Simulation summary

* O-covered Mo(110) (0.50 ML, threefold sites, 2×1), surface Mo atom (bonded to 2 O, H and 10 Mo, and to C of the adsorbate; 1.1 Å below the adsorbate-free surface's top heavy atom) beside intact adsorbed MgCp2, surface concentration Γ = 0.89 nm⁻²: RPBE ΔSCF on r2SCAN+rVV10 geometries (remark: its lab check passed, but had no case like this; partly dissociated, with a bond stretched by over 18%) Mo 3d5/2 core-level binding energy relative to E<sub>F</sub> (calibrated against one experimental peak) 228.33 eV, Mo 3d5/2 CLS relative to the substrate component 0.43 eV